When the gas-phase reaction SiH3Ph → SiH2 + C6H6 is calculated with ωB97M-V//PBE0-D3(BJ) (remark: not checked against measurements), the enthalpy change of the reaction at 298 K is 219.4 kJ/mol, the reaction free energy at 298 K and 1 bar is 178 kJ/mol, the reaction free energy at 500 K and 1 bar is 149 kJ/mol and the reaction free energy at 700 K and 1 bar is 120 kJ/mol.
When the gas-phase reaction RuF6 + SiH4 → RuHF5 + SiH3F is calculated with ωB97M-V//PBE0-D3(BJ) (remark: not checked against measurements; a species has a lower, rearranged form), the enthalpy change of the reaction at 298 K is -166.8 kJ/mol, the reaction free energy at 298 K and 1 bar is -179 kJ/mol, the reaction free energy at 500 K and 1 bar is -187 kJ/mol and the reaction free energy at 700 K and 1 bar is -193 kJ/mol.